DFT results

[r²SCAN+rVV10] Ir(111) (clean surface), W atom (in Cl3W; bonded to 3 Cl, and to 4 Ir of the surface) of the adsorbed product of the step WCl4* → WCl3* + Cl* (earlier: WCl5 dissociates at its bond to Cl), surface coverage 0.98 nm⁻² (remark: the product may have lower forms): smallest bonded W–Cl distance = 2.35 Å, maximum W–Cl bond length = 2.38 Å, closest W–Ir contact distance to the surface = 2.37 Å, longest W–Ir(surf) bond length = 3.12 Å, vertical distance above the highest heavy atom of the adsorbate-free surface = 2.1 Å
[r²SCAN+rVV10] amorphous HfO2 surface with OH at an areal density of 6.7 nm⁻², W atom (bonded to 6 Cl, and to O of the surface) of intact adsorbed WCl6, surface coverage 0.84 nm⁻² (remark: one small patch, and a learned potential made the glass; at best metastable, as a reacted form is lower; a bond of the surface opens): smallest bonded W–Cl distance = 2.31 Å, maximum W–Cl bond length = 2.53 Å, W–O(surf) bond length = 1.78 Å, vertical distance above the highest heavy atom of the adsorbate-free surface = 0.5 Å